crystal & method & Hf–H bond length in the adsorbate [Å] & Hf–N bond length in the adsorbate [Å] \\
\hline
HfH(NH2)Cp adsorbed on Hf/N-terminated HfN(100) & rev-vdW-DF2 & 1.95 & 2.20 \\